First-principles data

Q: What does transition-state theory on HSE06-D3(BJ)//r2SCAN+rVV10 with a ωB97M-V cluster correction give for the etch step (*Ge)SiCl3 + Cl(g) → *Ge• + SiCl4(g) (Cl• breaking the last Si-Ge back bond, from the Si side; once the site has reacted with 2 Cl2; Ge in place of three of the site's Si neighbours) on Si(100)-(2×1):Cl with one Cl on each dimer atom (1.18 nm² cell) (remark: r2SCAN+rVV10 missed its lab check on barriers; a lower path may exist; includes the strain of a crowded layer; semilocal DFT tends to lower or remove radicals' barriers; without the halogen atom's spin-orbit coupling)?
A: The log10 r (r in s⁻¹ per free site) from the gas phase at 1 Torr, 25 °C is -5.9, the log10 r (r in s⁻¹ per free site) from the gas phase at 1 Torr, 250 °C is -1.3 and the log10 r (r in s⁻¹ per free site) from the gas phase at 1 Torr, 600 °C is 1.2.